With r2SCAN+rVV10, we obtain for the (0001) surface of PtS2 [P-3m1] an E_surf of 0.20 J m⁻². With r2SCAN meta-GGA, we obtain for the La3CuO (001) surface [Cmcm] an E_surf of 0.76 J m⁻². With r2SCAN meta-GGA, we obtain for the Ca5In2Sb6 (010) surface [Pbam] (remark: may be polar) an E_surf of 0.67 J m⁻². With r2SCAN+rVV10, we obtain for the Bi7RhBr8 (110) surface [P21/c] an E_surf of 0.17 J m⁻². With r2SCAN meta-GGA, we obtain for the Nb3Mo (111) surface [P4/mmm] an E_surf of 2.64 J m⁻². Calculations on the (102) surface of chalcopyrite AgGaS2 [I-42d] with DFT (PBEsol) yield an E_surf of 0.47 J m⁻². Calculations on the (11-1) surface of AgHg2InS4 [Cm] with r2SCAN meta-GGA yield an E_surf of 0.28 J m⁻². With r2SCAN meta-GGA, we obtain for the Zr5NiGe3 (10-10) surface [P63/mcm] (spin polarisation off) an E_surf of 1.50 J m⁻². With r2SCAN meta-GGA, we obtain for the Sr2CeO4 (010) surface [Pbam] an E_surf of 0.97 J m⁻². Calculations on the Li2Mo3S4 (010) surface [P1] with r2SCAN meta-GGA yield an E_surf of 0.54 J m⁻². Calculations on the (101) surface of CdZnGa4S8 [P-4] with r2SCAN+rVV10 (remark: may be polar) yield an E_surf of 0.70 J m⁻². With r2SCAN meta-GGA, we obtain for the Ti5Ge (100) surface [Cmmm] an E_surf of 1.76 J m⁻². Calculations on the (010) surface of K3NaSe2 [Ibam] with r2SCAN+rVV10 yield an E_surf of 0.29 J m⁻². Calculations on the FePd5 (100) surface [Cmmm] with r2SCAN meta-GGA yield an E_surf of 1.80 J m⁻². Calculations on the (102) surface of TlAg16B15Se32 [I-4] with r2SCAN meta-GGA (remark: may be polar) yield an E_surf of 0.25 J m⁻². With r2SCAN meta-GGA, we obtain for the (1-10) surface of Pb15Tm8GeSb8O48 [P1] an E_surf of 0.82 J m⁻².